Computed values

Crystal  Symmetry  System  Functional  Result
LiTl9Mn3F24  Pmm2  -  r2SCAN+U  theoretical density 6.55 g/cc; decomposition energy (negative if stable) 65 meV atom⁻¹
CrNbO4  No. 109  -  PBE  volume 11.0 Å³ per atom
YMnZn  No. 189  -  r2SCAN  volume 20.6 Å³ per atom
Mn2Se3  No. 167  -  r2SCAN  total magnetic moment per atom 1.60 μB per atom
Li2Mg2GeO5  No. 4  start: r²SCAN  G0W0@r2SCAN  smallest direct energy gap from single-shot GW with r²SCAN orbitals and eigenvalues 6.80 eV; difference between the direct and fundamental band gaps (G0W0 from r2SCAN) 0.00 eV
ZrV2Be2B2  Cmmm  -  r2SCAN  theoretical density 5.12 g/cc; decomposition energy (negative if stable) 131 meV atom⁻¹; cohesive energy 5.49 eV atom⁻¹; DOS(E_F) 0.53 per eV per atom
LiAgRuF6  No. 15  -  r2SCAN  theoretical density 4.53 g/cc; decomposition energy (negative if stable) 13 meV atom⁻¹; cohesive energy 3.89 eV atom⁻¹
KMg4N3  No. 123  -  r2SCAN  computed energy gap 1.65 eV